Simulation summary

When Sn$_{2}$GeHfO$_{8}$ (Pmmm) is calculated with MACE-MPA-0 (machine-learned potential), the volume is 11.9 Å^3/atom.
When a (100) thin film of HfTiGeSi$_{3}$ (≈9-Å-thick layer with the outermost Ge substituted by Sn, indices in the ordered crystal's lattice basis) is calculated with GGA-PBE, the N(E) within ~0.2 eV of E$_{F}$ is 0.541 states/eV per atom.
When SrCa$_{2}$PbO (P4/mmm) is calculated with LAK, the calculated bandgap energy is 0.00 eV.
When a neutral O interstitial in YGaAl2N4 (P3m1) (32-atom cell, from the pure elements) is calculated with revPBE (remark: doubtful: it includes the strain energy of another functional's geometry), the formation energy E$_{f}$ is -0.30 eV.